GeSe in the amorphous state, reaction Ge-Se + CH3OH → Ge-OCH3 + H-Se of one molecule with one Ge-Se bond, at one 2.58 Å bond picked as typical, with the attacked Ge bonded to 2 Se and 1 Ge, and the leaving Se to 3 Ge at angles of 92° and 93° to the bond, with the molecule beside it, before it reacts by r2SCAN+rVV10 (remark: a learned potential made the glass) => Ge–Se distance (attacked atom to leaving atom) 2.57 Å, separation between the Ge under attack and the incoming molecule's O 3.41 Å, distance between the O of the molecule and the transferred H 0.98 Å, distance of the transferred hydrogen atom from the leaving selenium atom 5.26 Å
GeSe2 in the amorphous state, reaction Ge-Se + HBr → Ge-Br + H-Se of one molecule with one Ge-Se bond, Ge–Se site (2.44 Å, chosen for a low product energy), reactant complex: attacked Ge bonded to 2 Se, leaving Se to 2 Ge, angle 94° relative to the bond by r2SCAN+rVV10 (remark: a learned potential made the glass) => Ge–Se distance (attacked atom to leaving atom) 2.50 Å, separation between the Ge under attack and the incoming molecule's Br 4.50 Å, distance between the Br of the molecule and the transferred H 1.51 Å, distance of the transferred hydrogen atom from the leaving selenium atom 2.01 Å